When the (010) surface of Cu₂BaTe₂ in Pnma (t_film = 8.8 Å) is calculated with HSEsol, the VBM depth below vacuum is 4.39 eV.
When the neutral silver vacancy in AgPdPtMg in Pmmm (32-atom host supercell, chemical potentials taken from the elemental phases) is calculated with PET-OMat-S (machine-learned potential), the defect formation enthalpy ΔH_f is 1.28 eV.
When neutral antisite magnesium on the zirconium sublattice (6-fold site) in Zr₃MgC₂ in P6₃/mmc (36-atom host supercell, chemical potentials taken from the elemental phases) is calculated with DFT (PBEsol), the defect formation enthalpy ΔH_f is 3.54 eV.
We ran MVS on phosphorus on the molybdenum site (4-fold site) in beta′-MoO₃ (1-in-8 replacement) and found that its M_tot per cell is 1.002 μB and its maximum site-projected spin moment is 0.520 μB.
When germanium on the gallium site in Ga₄Ir₄Sr₃ in I4̄2m (1-in-12 replacement) is calculated with PET-MAD-S 1.6 (machine-learned potential), the substitution energy is -0.33 eV.
When the neutral yttrium vacancy (site 1 of 2) in Pt₁₂TaY₃ in P4/mmm (supercell of 32 atoms) is calculated with r2SCAN+SOC, the density of states within about 0.4 eV of the Fermi energy is 0.593 states/eV per atom.
We ran hybrid DFT (HSE06) on the (112̄0) surface of Ru₄WTi₃ in R3̄m (t_film = 4.3 Å) and found that its workfunction is 4.48 eV.
We ran DFT (r2SCAN) on Cd5Se3Te2 in I-4m2 and found that its a is 4.467 angstrom and its c lattice constant is 31.38 angstrom.